First-principles data

formula  symmetry  system  functional  density of states within about 0.4 eV of the Fermi level [states/eV per atom]
PtPdGeSi  Pm, #6  neutral vacancy on the Ge sublattice (VGe) (next to 2 Pd, 4 Pt and 2 Si), 32-atom cell  r²SCAN  0.234